{"compound": "C18H18Cl2N2O2", "space_group": "P-1, no. 2", "method": "r2SCAN+D3(BJ)", "theoretical Eg [eV]": 3.11}
{"compound": "Cr8N", "space_group": "P42/mnm, no. 136", "system": "constrained to the V8N lattice", "method": "HISS", "theoretical Eg [eV]": 0.00}
{"compound": "Ca2LaInSi", "space_group": "I4mm, no. 107", "method": "SCAN", "theoretical Eg [eV]": 0.00}
{"compound": "PdSiS2Te", "space_group": "C2/m", "system": "on the lattice of PdGeS2Te", "method": "rev-vdW-DF2", "theoretical Eg [eV]": 0.98}